C15H13NiS4 (P-1) | r²SCAN+rVV10 | hole mass mh at 17 degrees from [111]: 7.6 m_e | hole mass mh at 10 degrees from [11̄1]: 14 m_e
AsPO₄ (Pnma) | HSE | calculated Eg: 6.50 eV
MnCr₄ (C2/m) | r²SCAN | electronic density of states at the Fermi level N(EF): 0.76 per eV per atom
NbPd12Sn3 (P4/mmm) | r²SCAN | CIE L*: 85 | colour parameter a*: -1 | b* (CIELAB color): 5 | C* value in CIELAB color space: 5
Pd₂Ca₈Sb (C2/m) | r²SCAN | volume: 31.2 A^3/atom
PuTl₅Te₄ (C2/m) | r²SCAN+rVV10 | largest sphere-integrated spin magnetic moment: 4.99 μB
SnNi₄Se₈ (F4̄3m) | r²SCAN | Bader partial charge averaged over Ni sites: 0.56 e | Bader partial charge averaged over Sn sites: 1.16 e | Bader partial charge averaged over Se sites: -0.43 e
C₉H₆N₆ (P1̄) | r²SCAN+rVV10 | occupation n_2p per C atom: 2.5 | VBM-referenced center of mass of the occupied C 2p partial DOS: -5.50 eV | occupation n_1s per H atom: 0.7 | VBM-referenced center of mass of the occupied H 1s partial DOS: -6.83 eV | occupation n_2p per N atom: 3.4 | VBM-referenced center of mass of the occupied N 2p partial DOS: -5.27 eV